Simulation summary

1. rock-salt MgO, Feᵢ: r2SCAN with HSE06 band edges (remark: a lower state may be missing; less sure for a partly filled d or f shell; the host's gap may be too narrow) (2+/1+) defect level above the top of the valence band 3.47 eV, (2+/1+) defect level below the bottom of the conduction band 3.07 eV, (1+/0) defect level above the top of the valence band 5.24 eV, (1+/0) defect level below the bottom of the conduction band 1.29 eV
2. O vacancy decorated with 2 F atoms near the amorphous SiO₂/amorphous InGaZnO₄ interface, depth in a-InGaZnO₄ = 6.4 Å, relative to interface 1: r²SCAN (remark: one site in one model; a nearby site is lower; a lower state of another sort isn't counted; a lower structure may be missing; not checked against measurements) energy change on passivation, atoms exchanged with F₂ molecules, Fermi level at midgap of amorphous InGaZnO₄ (negative if exothermic) -6.28 eV, passivation reaction energy (negative if exothermic) from 2 HF, releasing H₂, Fermi level at mid-gap of amorphous InGaZnO₄ -0.64 eV
3. the gas-phase dissociative ionization e⁻ + ZnMe(iBu) → Zn(iBu) + CH3⁺ + 2 e⁻: B2GP-PLYP-D3(BJ)//ωB97X-D3(BJ) (remark: not checked against measurements) reaction threshold energy from thermochemistry at 0 K 12.80 eV
4. bare W(110), Si atom (bonded to 2 N and 2 C) of intact adsorbed SiMe2(NMe2)2, coverage 0.88 per nm²: RPBE ΔSCF on r2SCAN+rVV10 geometries (remark: not checked against measurements; at best metastable, as a reacted form is lower; the hole is probably overscreened in this small cell) core-level Si 2p3/2 binding-energy shift (relative to Si bonded to 2 N and 2 C in gaseous SiMe2(NMe2)2, after adding the adsorbate-free surface's work function) 0.82 eV
5. gas-phase reaction Ag(OEt) → AgH + MeCHO: r2SCAN-D4//PBE0-D3(BJ) (remark: not checked against measurements) reaction enthalpy ΔHr at T = 298 K 26.9 kJ/mol
6. gaseous Hf(NCO)2, name: bis(isocyanato)hafnium: r2SCAN-D4//ωB97X-D3(BJ) (remark: not checked against measurements) IP_vert 7.55 eV, adiabatic ionization potential 6.87 eV, EA (vertical) 1.11 eV, adiabatic electron affinity (EA_a) 1.22 eV, anion vertical detachment energy 1.50 eV
7. reaction HF + SiH₃Cl → HCl + SiH₃F in aqueous solution, 1 M undissociated species in pure water, implicit solvent only: ωB97M-V/C-PCM//B3LYP-D4 (remark: checked against only a few measurements) ΔrG(25 °C) -30.1 kJ/mol
8. a-In-Ga-Zn-O (In:Ga:Zn = 2:1:3) containing an O_i defect, at a site where it rests at charge 0 as a peroxide ion, with O bonded to Zn at 1.99 Å, Zn at 2.01 Å, Zn at 2.41 Å, and O bonded to Zn at 2.05 Å, Zn at 2.18 Å, In at 2.27 Å: r²SCAN (remark: a learned potential made the glass; not checked against measurements, and a related check on crystals missed; a single hole may be bound too weakly; one site in one model; includes a lasting rearrangement of the glass) (0/1-) defect level below the bottom of the conduction band 0.35 eV, (1-/2-) defect level below the bottom of the conduction band 0.42 eV, (0/1-) defect level above the top of the valence band 0.65 eV, (1-/2-) defect level above the top of the valence band 0.58 eV
9. wurtzite ZnO (No. 186), Os_Zn, charge +2, atom: Zn with 3 O at 1.90 Å, 5.3 Å from the defect: HSE06 ΔSCF on r2SCAN geometries (remark: such values missed their lab check, which had only other elements) Zn 2p binding energy shift with respect to the pristine bulk 1.47 eV
10. Al_ad on Al-terminated RuAl(111) (CsCl type), bulk-terminated, minimum-surface-energy termination: GGA-PBEsol (remark: the same calculation in r2SCAN missed its lab check on pure metals' adatoms; this ideal face wouldn't be stable in equilibrium; uses lower magnetic states in which it wasn't relaxed) migration barrier 0.87 eV
11. a free-standing (-111) film of 6 cation layers cut from monoclinic (P21/c) HfO2, bare, doped with 2 Dy for Hf and 1 O vacancy per 44 Å² cell, dopants in the second cation layer: r2SCAN+rVV10 (remark: not checked against measurements) ECN_av(Dy) 6.95, average Dy bond length 2.298 Å, ⟨q_Bader⟩ of Dy 2.12 e, Dy–Dy NN distance 3.69 Å, shortest Dy–V_O distance 3.44 Å, average change in host bond vectors far from the dopant sites 0.06 Å
12. orthorhombic Al4 Lu1 Ni1 (No. 63), after r2SCAN structural relaxation, unit cell with a < c < b: LAK ⟨vF⟩ 6.93 ×10⁵ m/s